We ran HSE on the (001) surface of RbCu2I3 (space group Pnma) (16.6 Å film) and found that its specific surface energy is 0.1 J/m². When a (10-11)-oriented surface of Hf2Zr3N4 (space group P-3m1, #164) (film thickness 5.4 Å) is calculated with GGA-PBEsol, the specific surface energy is 2.3 J/m².